DFT results

Formula & Symmetry & Case & Theory & Remark & Result \\
\hline
Li7BiS2 & Pnma & (100) surface & r2SCAN+rVV10 & - & ionisation energy 3.74 eV \\
Na7EuBe8SiO4(AsO4)7 & I-4 & (112) surface & r²SCAN & may be polar & surface energy per unit area 0.87 J/m^2 \\
ordered MgSe0.5S0.5 & Pmmn & - & r²SCAN & - & heat of formation -1.54 eV atom⁻¹ \\
Sc4TeS4 & I4/m & - & r²SCAN & - & magnetization M 0.00 Bohr magnetons per atom \\
Ta4AgSe2 & I4/mmm & - & r2SCAN+rVV10 & - & shear modulus G 50 GPa; E-modulus 131 GPa \\
FeSi-type OsSi & P213 & no spin & r²SCAN & - & bulk modulus 224 GPa \\
Nb4Ti2Ba4O13 & Fmm2 & - & r²SCAN & - & magnetization M 0.00 Bohr magnetons per atom \\
Sn2CaTe3 & Immm & - & r2SCANh & - & V/N 32.6 Å³/atom \\
ZnTa5 & Cmmm & (010) slab & r²SCAN & - & workfunction 3.96 eV \\
MgSnO4H2 & Pm & (001) slab & r2SCAN+rVV10 & - & surface energy per unit area 0.72 J/m^2 \\
ordered Mg0.5Cd0.5S & Pna2_1 & (100) slab & r²SCAN & - & surface energy per unit area 0.53 J/m^2 \\
Rh2Mo2Ti2C2N & P6_3mc & (0001) slab, slab: large & r²SCAN & - & adsorption energy of H2O calculated with the r²SCAN functional -0.45 eV; adsorption energy of NH3 calculated with the r²SCAN functional -0.83 eV; r2SCAN adsorption energy difference (H2O minus NH3) 0.38 eV \\
CuNi5Nb2 & Pmm2 & - & r²SCAN & - & magnetization M 0.00 Bohr magnetons per atom \\
USc6N8 & Fm-3m & (210) slab & r²SCAN & - & surface energy per unit area 1.64 J/m^2 \\
ThGeSe3 & P21/m & (001) surface & r2SCAN+D4 & - & ionisation energy 4.98 eV \\
AlMgRbS3 & C222_1 & - & r2SCAN+rVV10 & - & heat of formation -1.42 eV atom⁻¹ \\